Computed values

r2SCAN+rVV10 gives PtTa (P4/mmm) (element: Ta) a field gradient Vzz at Ta of 4.50 10²¹ V/m², an asymmetry η of the gradient at Ta of 0.00, a quadrupole coupling of ¹⁸¹Ta of 345.01 MHz and a frequency of ¹⁸¹Ta's highest NQR line of 73.93 MHz.